| Crystal | Symmetry | System | Method | Result |
|---|---|---|---|---|
| PtNi₃Ge₄ | Pm | biaxially strained by -0.5% in the (100) plane | PW91 | density of states within about 0.2 eV of the Fermi energy 0.350 states/eV per atom |
| Ta₃NbC₄ | Cmmm | +1.5% strain applied along the [001] axis | PBE | density of states within about 0.2 eV of the Fermi energy 0.329 states/eV per atom; applied uniaxial stress (σ > 0 for tension) 7.250 GPa |
| RhCo₂Ni | P3m1 | - | PBE | density of states within about 0.2 eV of the Fermi energy 1.113 states/eV per atom; average Fermi velocity 2.896 10⁵ m/s; spin polarisation in the vicinity of the Fermi level -47.47 %; maximum atom-resolved spin moment 1.778 μ_B; direction-averaged Drude plasma frequency 5.694 eV; free-carrier plasma energy in the ab plane 6.201 eV |
| fluorite-type CoSi2 | Fm-3m | at 4 GPa | r²SCAN | density of states within about 0.2 eV of the Fermi energy 0.312 states/eV per atom; average Fermi velocity 8.090 10⁵ m/s |
| AgSbSe₂ | P4/mmm | -0.75% strain applied along the [110] axis | PBEsol | density of states within about 0.2 eV of the Fermi energy 0.280 states/eV per atom; average Fermi velocity 4.382 10⁵ m/s; elastic strain energy 0.572 meV atom⁻¹; applied uniaxial stress (σ > 0 for tension) -0.927 GPa |
| Ti₄InAlO₂ | P-6m2 | (10-10)-plane biaxial strain: +1.6%, cell clamped out of plane | PBEsol+U | density of states within about 0.2 eV of the Fermi energy 0.685 states/eV per atom |
| PtPdNi2 | R3m | - | r²SCAN | density of states within about 0.2 eV of the Fermi energy 0.902 states/eV per atom; average Fermi velocity 3.840 10⁵ m/s; spin polarisation in the vicinity of the Fermi level -57.52 %; maximum atom-resolved spin moment 0.915 μ_B |
| LiHg₂Si₂ | P4/mbm | - | PW91 | density of states within about 0.2 eV of the Fermi energy 0.400 states/eV per atom |